Computed values

Formula, Symmetry, Case, Method, Result
TiSnS4, Imma, "(110) surface, 7.5 Å film", RPBE, calculated bandgap 0.67 eV
HfZr2N3(10-10) surface, "P-3m1, No. 164", d_slab = 5.5 Å, PET-OMat-S (machine-learned potential), surface energy γ 2.35 J/m²
tetragonal platinum(II) sulfide(101) surface, -, d_slab = 18.1 Å, DFT-HSE06, ionization potential (IP) 6.12 eV
Cu3Al4, "C2/m, No. 12", -, DFT-r2SCAN, volume 13.7 Å³ per atom